First-principles data

Task: estimate the optB88-vdW//rev-vdW-DF2 result for the reaction Ru(PhEt)(chd)* → Ru(cyclo[CH2CHCHCHCHCH])(PhEt)* + H* on Ru(10-15) precovered with 5.9 CO per nm² (1.69 nm² cell, PhEt: ethylbenzene, chd: 1,3-cyclohexadiene) (remark: the same calculation in rev-vdW-DF2 missed its lab check on clean surfaces' barriers).
Answer: energy of the transition state relative to the gas-phase reactant -3.73 eV and energy of the transition state less that on the clean surface, both relative to the gas 1.33 eV

Q: What does optB88-vdW//rev-vdW-DF2 give for the reaction MoH2Cp2* → MoHCp2* + H* on Mo(321) precovered with 10.8 H per nm² (supercell area of 1.67 nm²) (remark: the same calculation in rev-vdW-DF2 missed its lab check on clean surfaces' barriers)?
A: The energy of the transition state relative to the gas-phase reactant is -2.57 eV and the energy of the transition state less that on the clean surface, both relative to the gas is 1.58 eV.